free-standing (011) slab of polar orthorhombic (Pca21) ZrO2 with 8 cation layers, c as the polar axis, biaxial strain of -3%, no adsorbates by HSE06 on r2SCAN+rVV10 geometries (remark: not checked against measurements; it may have no barrier to the lower form; only metastable; the k-mesh can miss a band edge) → electron affinity (from the bulk band edge, polarization's positive face) 1.50 eV, electron affinity (from the bulk band edge, polarization's negative face) 3.00 eV